Calculated properties

With r²SCAN+rVV10, we obtain for Si(111)/GeSb₂Te₄(0001) a work of separation of 0.811 J/m², a shortest distance across of 2.71 Å and an interface dipole of 0.880 eV.